MoZrGaO6 (space group P4_2nm) was studied in r2SCAN+U, where its mean atomic volume equals 11.3 Å^3/atom.
AlIr4Ta3 (space group P4/mmm) was studied in r²SCAN, where its average Bader volume of Ta equals 12.8 Å^3, its average Bader volume of Ir equals 19.8 Å^3 and its average Bader volume of Al equals 4.2 Å^3.
In4Sr2Ba3 (space group P-3m1) was studied in r²SCAN, where its average Bader volume of Ba equals 32.7 Å^3, its average Bader volume of Sr equals 24.6 Å^3 and its average Bader volume of In equals 49.1 Å^3.
When Ta2Bi2SrO9 (Cmc21) is measured, the density is 8.785 g/cm³ (orthorhombic layered perovskite, theoretical density from lattice constants). Within r2SCAN+rVV10, Ta2Bi2SrO9 (space group Cmc2_1) is found to have a D_calc of 7.35 g/cm³.
Zn2CuV (space group P4/mmm) was studied in r²SCAN, where its net magnetic moment μ equals 0.00 μB/atom.
Within r²SCAN, Ga2Ag5La (space group Immm) is found to have a computed band gap E_g of 0.00 eV.
Within r²SCAN, InAuPdMg (space group F-43m) is found to have a reflectance (λ = 450 nm) of 53 %, a reflectance (λ = 550 nm) of 38 %, a reflectance (λ = 633 nm) of 66 % and a reflectance (λ = 650 nm) of 73 %.
WTaCa2O6 (space group R3) was studied in r2SCAN+U shifted to the HSE06 gap, where its zero-frequency electronic refractive index equals 2.33, its high-frequency dielectric constant ε_∞ equals 5.41, its n at 589 nm equals 2.76, its Δn (long-wavelength limit) equals 0.016, its optical anisotropy Δn (589 nm) equals 0.085 and its direct absorption onset at α = 1 μm⁻¹ equals 2.16 eV.
AuRb3Se2 (space group R-3c) was studied in HSE, where its computed smallest direct gap equals 2.98 eV, its computed band gap with SOC equals 2.84 eV and its computed direct band gap with SOC equals 2.84 eV.
Within r²SCAN, SnAu4Sb2 (space group C2/c) is found to have a N_5d(E_F) of Au in states/(eV·Au atom) of 0.088, a N_5s(E_F) of Sn in states/(eV·Sn atom) of 0.088, a N_5p(E_F) of Sn in states/(eV·Sn atom) of 0.35, a N_5s(E_F) of Sb in states/(eV·Sb atom) of 0.051 and a N_5p(E_F) of Sb in states/(eV·Sb atom) of 0.44.
UBe2RbCl8 (space group R-3) was studied in r2SCAN+U, where its absolute value of the spin moment μ_S at the U site (SOC included) equals 2.63 μB and its total m_s (with SOC) equals 2.90 μB per formula unit.
Within r²SCAN, Ga2Zn2CaBa (space group P-3m1) is found to have an absolute value of eQV_zz/h at the calcium nucleus of 1.25 MHz, a highest Ca NQR frequency of 0.267 MHz, a main component V_zz of the EFG tensor at Zn of 5.81 ×10²¹ V/m², a η of the EFG at Zn of 0.00, an absolute value of eQV_zz/h at the zinc nucleus of 17.1 MHz and a highest Zn NQR frequency of 5.14 MHz.
FeY6Si2S14 (space group P3) was studied in r2SCAN shifted to the HSE06 gap, where its zero-frequency electronic refractive index equals 2.38, its high-frequency dielectric constant ε_∞ equals 5.68, its n at 589 nm equals 2.47, its Δn (long-wavelength limit) equals 0.019, its optical anisotropy Δn (589 nm) equals 0.024 and its constringence equals 22.
Within r²SCAN, Hf3FeC (space group Cmcm) is found to have a ħω_p of 2.25 eV, an RMS Fermi velocity of 2.27 ×10⁵ m/s, a λ × ρ_0 of 23.4 ×10⁻¹⁶ Ω m², a minimum unscreened plasma frequency of 1.29 eV, a largest intraband plasma frequency of 3.12 eV and a product of resistivity and electron mean free path along the most favourable axis of 12.9 ×10⁻¹⁶ Ω m².
Within r²SCAN, YZrAl4 (space group F-43m) is found to have an average partial charge on yttrium by Bader partitioning of 1.39 e, an average partial charge on zirconium by Bader partitioning of 0.95 e and an average partial charge on aluminum by Bader partitioning of -0.58 e.
V2Cr2MgS8 (space group Imm2) was studied in r²SCAN, where its mean atomic volume equals 18.8 Å^3/atom.
AuTlI6 (space group P-1) was studied in r2SCAN+rVV10, where its energy separation between the two highest valence bands equals 0.16 eV.
C20H16N4O4 (space group P-1) was studied in r2SCAN+rVV10, where its formation energy equals -0.16 eV atom⁻¹.
InRhTi (space group P4/mmm) was studied in r²SCAN, where its ħω_p equals 2.01 eV, its RMS Fermi velocity equals 2.99 ×10⁵ m/s, its λ × ρ_0 equals 39.4 ×10⁻¹⁶ Ω m², its minimum unscreened plasma frequency equals 1.78 eV, its largest intraband plasma frequency equals 2.41 eV and its product of resistivity and electron mean free path along the most favourable axis equals 29.5 ×10⁻¹⁶ Ω m².
TlAg2CaF8 (space group P2/m) was studied in r²SCAN, where its saturation magnetization equals 0.071 T and its spin polarization of the density of states at the Fermi level equals -100 %.
Within HSE, C2H5NS (space group P2_1/c) is found to have a computed smallest direct gap of 3.83 eV and a computed band gap with SOC of 3.78 eV.
Within r2SCAN+rVV10, C6H2N10O10 (space group P2_1/c) is found to have an E_hull of 894 meV atom⁻¹, a cohesion energy of 4.46 eV atom⁻¹ and a D_calc of 1.97 g/cm³.
TlBr2Cl (space group Pnna) was studied in r2SCAN+rVV10, where its main component V_zz of the EFG tensor at Tl equals -14.7 ×10²¹ V/m², its η of the EFG at Tl equals 0.07, its main component V_zz of the EFG tensor at Br equals -34.6 ×10²¹ V/m², its η of the EFG at Br equals 0.77, its absolute value of eQV_zz/h at the bromine nucleus equals 258 MHz and its highest Br NQR frequency equals 141 MHz.
Within r2SCAN+rVV10, VN3S2Br2 (space group P-1) is found to have a m_h* (6° from b) of 1.6 m0, a hole effective mass along a direction 17° from [10−1] of 3.2 m0 and a hole effective mass along a direction 19° from [101] of 6.7 m0.